DFT results

Task: estimate the r²SCAN+rVV10 result for the reaction N-H* + Hf(NEtMe)4 → N-Hf(NEtMe)3* + HNEtMe (Hf(NEtMe)4 = tetrakis(ethylmethylamido)hafnium) on α-cristobalite SiO2(101) with 4.9 NH2 per nm² (1.63 nm² cell) (remark: the slab has a lower form; the surface is metastable, as it has a lower form).
Answer: length of the new Hf-N bond in the product 2.06 Å

Q: What does r²SCAN+rVV10 give for the reaction N-H* + Hf(MeCp)2Me(OMe) → N-Hf(MeCp)2Me* + MeOH (Hf(MeCp)2Me(OMe) = methoxo(methyl)bis(methylcyclopentadienyl)hafnium) on amorphous Si3N4 with 4.3 F and 4.3 NH per nm² (1.16 nm² cell) (remark: its edge-sharing tetrahedra may be unusually reactive; one patch of a glass that a learned potential made; the slab has a lower form)?
A: The length of the new Hf-N bond in the product is 2.12 Å.